Calculated properties

At the TASK on r2SCAN geometries level, GaAs (F-43m) with Si on 3.12% of the As sites (6.9×10²⁰ cm⁻³) (periodic array of neutral dopants, at the undoped r2SCAN lattice, no spin-orbit coupling) (remark: not checked against measurements) shows a hole–dopant scattering potential (rms matrix element × cell volume) for states 0.55 Å⁻¹ apart and 0.27 eV from the band edge of 65 eV Å³.